## SnTi3Na8O12 (space group C2, monoclinic), at 2 GPa
GGA-PBEsol results
maximum first-shell Na–neighbour separation r_max: 2.535 Å
volume change: -1.986 %

## FeNaF3 (space group Cmcm, orthorhombic), +1.5% biaxial strain in the (010) plane
GGA-PBE results
maximum first-shell Na–neighbour separation r_max: 2.625 Å

## Li2NaF3 (space group P2/m, monoclinic), +1% biaxial strain in the (010) plane
GGA-PBEsol results
maximum first-shell Na–neighbour separation r_max: 2.215 Å
(010) out-of-plane strain: -0.635 %

## Na3Sb (space group Pmm2, orthorhombic), +2.4% uniaxial strain along [010]
r2SCAN meta-GGA results
maximum first-shell Na–neighbour separation r_max: 3.693 Å
strain averaged over the two transverse directions: -0.590 %

## ordered K0.5Na0.5HTe (space group Pm, monoclinic), +3.6% uniaxial strain along [010]
GGA-PBE results
maximum first-shell Na–neighbour separation r_max: 4.082 Å
strain averaged over the two transverse directions: -0.882 %

## TlNaSb2Se4 (space group C2/m, monoclinic), +2% uniaxial strain along [001]
GGA-PBEsol results
maximum first-shell Na–neighbour separation r_max: 3.039 Å
strain averaged over the two transverse directions: -0.673 %